crystal	space group	case	functional	remark	result
bixbyite indium oxide	Ia-3, No. 206	(N_O + Ga_In) complex, charge +2, spin 1/2, on the In site with 6 O at a mean 2.19 Å, about C1 symmetry, nucleus: Ga with 4 O at 1.91 to 2.05 Å and 1 N at 1.92 Å, part of the defect, 1.92 Å from the atom with the most spin	HSE06	-	⁶⁹Ga quadrupolar coupling constant CQ 17.1 MHz; EFG asymmetry parameter η 0.89; Voronoi spin population of the atom -0.001 electrons; site-projected net spin of s character (PAW sphere) -0.005 electrons; p-orbital spin population in the atom's PAW sphere -0.005 electrons; d-orbital spin population in the atom's PAW sphere 0.005 electrons
gas-phase silylation Sc(Me-amd)3 + SiH4 → Sc(Me-amd)2(SiH3) + HMe-amd	-	HMe-amd: N,N'-dimethylacetamidine, Me-amd: N,N'-dimethylacetamidinate	ωB97M-V//ωB97X-D3(BJ)	not checked against measurements; the saddle lies below the separated products	activation enthalpy at 298 K relative to the separated reactants on the singlet surface 101.7 kJ mol⁻¹
reaction NH3* + F* → NH2* + HF* on Ir(211) precovered with 12.8 F per nm²	-	slab cell with a surface area of 1.09 nm²	RPBE//rev-vdW-DF2	it binds differently on the clean surface	transition-state energy relative to that on the clean surface, both referenced to the gas phase 1.01 eV
amorphous In-Ga oxide (In:Ga = 1:5)	-	Ga atom (with a share of the trapped electrons; neighbours O at 1.89, 2.05 and 2.08 Å; H at 2.08 Å; nearest metal Ga at 2.77 Å; 1.44 Å from the defect) at an O vacancy holding one H (charge -1; as H on metal; the missing O was bonded to 4 Ga; nearest metals Ga at 1.4 Å, Ga at 1.8 Å, Ga at 2.3 Å, Ga at 2.5 Å and Ga at 3.3 Å)	LAK on r2SCAN geometries	such values missed their lab check; a learned potential made the glass; it may ionize in a larger cell; metals trap two of the electrons, and in HSE06 such forms are almost never as stable as charge +1	⁷¹Ga quadrupolar coupling constant C_Q -29.4 MHz; EFG asymmetry parameter η 0.76